Simulation summary

At the DD-PBE0 on r2SCAN+rVV10 geometries level, Bi-doped anatase TiO2 with 2 Bi substituting for Ti and 1 oxygen vacancy per 12 formula units (space group P1, fully optimized lattice, most stable atomic arrangement found) (remark: not checked against measurements; the anatase cell is partly reconstructed) shows a computed band gap of 3.7 eV. According to r2SCAN, HfO2 (polar orthorhombic Pca2₁) doped with Mg on 3.12% of the cation sublattice and charge-balanced by vacancies on 1.56% of O sites ((001) thin film under +2% biaxial strain, one quasirandom Hf31MgO63 supercell) (remark: not checked against measurements) has a computed band gap (counting any defect levels) of 4.3 eV.